Computed values

Compound  System  Functional  Remark  Result
Mo(110) with adsorbed CHNH2  -  r²SCAN+rVV10//rev-vdW-DF2  the same calculation in rev-vdW-DF2 missed its lab check  formation energy (against CH4(g), NH3(g) and H2(g)) 0.32 eV
CCC adsorbed on Rh(111)  -  optB88-vdW//rev-vdW-DF2  the same calculation in rev-vdW-DF2 missed its lab check  formation energy (against CH4(g) and H2(g)) 5.28 eV
O-precovered Ru(0001) (11.8 O per nm²) with adsorbed CH3C(C)CHCC  1.02 nm² cell  rev-vdW-DF2  this method missed its lab check on clean surfaces  formation energy (against CH4(g) and H2(g)) 7.77 eV; change in adsorption energy from the clean surface (positive if weaker) 2.28 eV
interstitial Cl in amorphous InGaZnO4 of low density (5.24 g/cm³)  at a site where it rests at charge -1 as a chloride ion, with Cl bonded to Zn at 2.31 Å, Zn at 2.36 Å, Fermi level at the conduction band minimum, against ½Cl2  DD-PBE0  a learned potential made the glass; not checked against measurements; one site in one model  formation energy (charge -1) -2.15 eV